According to rev-vdW-DF2, CH3NC(CH3)NCH2(ads) on Ru(0001) (remark: this method missed its lab check) has a chemisorption or physisorption energy (negative if bound) of -3.41 eV and a formation energy referenced to gas-phase CH4, NH3 and H2 of 2.73 eV.
According to r²SCAN+rVV10, SO2 adsorbate on a fluorinated m-HfO2(-111) slab, 18.3 F atoms/nm² (adsorbed without dissociation, 0.76/nm²) (remark: the surface is metastable, as it has a lower form; a bond of the surface opens) has a shortest O_ads–Hf_surf bond distance of 2.38 Å and a largest change in S–O bond distance upon adsorption of 0.022 Å.
At the DFT (r2SCAN) level, a near-interface As dangling-bond trap with Al, Ga and In back bonds (one of each) for Al2O3 on As-terminated In0.5Ga0.5As(001) (1.1 Å into the In0.5Ga0.5As from interface 1, the upper As-terminated (001) face of In0.5Ga0.5As against Al2O3, total charge 0, reaction: As-H → bare As + H on a nearby anion) (remark: one path at one site in one model; the end is hardly a minimum; only H's modes are counted; not checked against measurements) shows a zero-point energy of the transition state minus that of the reactant state, with hydrogen of -0.073 eV, a zero-point energy correction to the forward activation energy, with deuterium of -0.052 eV, a zero-point contribution to the barrier of the back reaction with hydrogen of -0.106 eV, a zero-point shift of the backward barrier, ²H of -0.075 eV, a ZPE correction to the reaction energy (H) of 0.033 eV and a zero-point energy contribution to ΔE of reaction, with deuterium of 0.023 eV.
At the r²SCAN+rVV10//rev-vdW-DF2 level, SiClF2 adsorbate on Si-terminated RhSi(011) with the MnP structure (lattice axes b < a < c) (remark: the same calculation in rev-vdW-DF2 missed its lab check; some starts fell apart, so it may be short-lived) shows a formation energy relative to HF(g), SiH4(g), HCl(g) and H2(g) of -4.81 eV.